Simulation summary

According to r2SCAN, the strontium iridium oxide SrIr$_2$O$_5$ in Pmma, no. 51 has a volume of 11.7 Å³ per atom.
According to r²SCAN+rVV10, GeSb$_2$Se$_5$ in Pnma, no. 62 has a net moment of 0.00 μB per atom.
According to r2SCAN, K3Na2Sr3Nb4Mo4O24 in P-43m has an energy of formation of -2.65 eV per atom.
According to r2SCAN, MnTi2F9 in P-3m1 has a theoretical band gap of 0.00 eV.
At the the RPA on the spins' coupling (on r²SCAN+U's orbitals) level, cobaltic fluoride in Cmmm, no. 65 shows a lead of parallel spins by the RPA of -170 meV per magnetic atom and a coupling across one anion by the RPA of -28.4 meV.
According to r²SCAN+rVV10, the yttrium copper magnesium sulfide Y$_2$Cu$_2$MgS$_5$ in I4/mmm, no. 139 has an energy of formation of -1.53 eV per atom.
At the r2SCAN level, VCu in P4/nmm shows an energy of formation of 0.03 eV per atom.
At the r2SCAN level, C14 Mn$_2$Ti shows a net moment of 0.00 μB per atom.
At the HSE06 level, AgZn$_2$P$_2$O$_8$ in P2$_1$/c, no. 14 shows a theoretical band gap of 2.04 eV.
According to r2SCAN, the calcium manganese titanium nitride CaMnTiN$_3$ in Cc, no. 9 has a largest atomic moment of 3.09 μB, a magnetisation of 0.58 T, a size of the spin polarisation at Fermi level of 100 % and a lead of parallel spins over the best other order of 8 meV per magnetic atom.
According to HSE06, strontianite (strontium carbonate) in Pnma, no. 62 has a theoretical least direct gap of 6.46 eV and a theoretical band gap with spin-orbit coupling of 6.44 eV.
According to r²SCAN+U, GeVO$_3$ in R$\bar{3}$, no. 148 has a bulk modulus of 204 GPa.
According to r2SCAN, Hf$_2$GeO$_2$ in I4/mmm, no. 139 has a largest atomic moment of 0.05 μB, a magnetisation of 0.05 T and a size of the spin polarisation at Fermi level of 15 %.
According to r2SCAN, WSi3 in Fddd has a volume of 14.7 Å³ per atom.
At the r²SCAN+U level, V$_2$SiO$_6$ in C2/c, no. 15 shows an energy of formation of -2.52 eV per atom.
According to HSE06, monoclinic copper monoxide has a net moment of 0.00 μB per atom.